wurtzite ZnO(10-10) face after fluorination to 11.9 F atoms per nm², F atom (bonded to Mo, and to Zn of the surface; one of 2 alike) of intact adsorbed MoF6, coverage 0.75 × 10¹⁴ cm⁻²; r2SCAN ΔSCF on r2SCAN+rVV10 geometries (remark: its lab check passed, but had no case like this; the surface is metastable, as it has a lower form; partly dissociated, with a bond stretched by over 18%; at best metastable, as a reacted form is lower; a bond of the surface opens); EB(F 1s) (adsorbate-free surface E_vac = 0, calibrated to one experimental line): 691.67 eV
clean TiN(100), F atom (bonded to Ti, and to Ti of the surface; one of 4 alike) of intact adsorbed TiF4, coverage 0.86 × 10¹⁴ cm⁻²; RPBE ΔSCF on r2SCAN+rVV10 geometries (remark: its lab check passed, but had no case like this); F 1s binding energy (referenced to the Fermi level, calibrated to one measured line): 685.12 eV